crystal & symmetry & method & effective mass of electrons [mₑ] \\
\hline
SrGe2O5 & C2/c & r2SCAN meta-GGA & 0.36 \\
Fe2Pt2O7 & Fd-3m & r²SCAN+U & 1.80 \\
Mn6O7F5 & Cm & r²SCAN+U & 7.50 \\
K5HCl4 & Immm & r²SCAN+rVV10 & 0.71 \\
CaVF6 & P-1 & r²SCAN+U & 18.00 \\
VLaON2 & P1 & r2SCAN meta-GGA & 1.30 \\
VBiTlI6 & P312 & r²SCAN+U+rVV10 & 0.83 \\
CuLi2AsO4 & Pmn2_1 & r2SCAN meta-GGA & 0.53 \\
MgSrBaAs2 & Cmc2_1 & r²SCAN+rVV10 & 0.37 \\
P4O6 & P2_1/m & r²SCAN+rVV10 & 2.00 \\
CaMn2P4O14 & P1 & r²SCAN+U & 11.00 \\
MgAg2GeTe4 & I-42m & r²SCAN+rVV10 & 0.13 \\
Al2Nd4O9 & P2_1/c & r2SCAN meta-GGA & 0.55 \\
Ag2MgSiS4 & I-4 & r2SCAN meta-GGA & 0.26 \\
Sc2MnK3S6 & C2/m & r2SCAN meta-GGA & 29.00 \\
Sr22Nb10O47 & P1 & r2SCAN meta-GGA & 8.50 \\
C36H42Cr & C2 & r²SCAN+rVV10 & 9.70 \\
SnTl3Rb3O8 & R-3m & r2SCAN meta-GGA & 0.34 \\
CaNiCoO9P2 & Pm & r²SCAN+U & 4.10 \\
CdCr2P4O14 & P-1 & r²SCAN+U & 1.80 \\
C32H36N2 & P-1 & r²SCAN+rVV10 & 2.30 \\
RbVS2 & C2/c & r²SCAN+rVV10 & 6.70 \\
Pt2NiLiO6 & C2/m & r²SCAN+U & 3.00 \\
ScCuFrF6 & Imma & r2SCAN meta-GGA & 18.00 \\